Simulation summary

low-cristobalite SiO2 (101) facet terminated by single silanols at 4.9/nm², C atom (in C6H17N3Sn; bonded to 2 H and N) of the adsorbed product of the step O-Sn(NMe2)3* + H → O-Sn(NMe2)2(NMeCH2)* + H2 (earlier: Sn(NMe2)4 binds at O-H and loses NMe2 as HNMe2), areal coverage of 0.61 per square nanometer by PBEsol ΔSCF on r2SCAN+rVV10 geometries (remark: not checked against measurements; the product may have lower forms; about the mean of a spin-split line) -> C 1s XPS peak shift in binding energy, referenced to the C site bonded to 3 H and N in the gas-phase TDMASn precursor -0.55 eV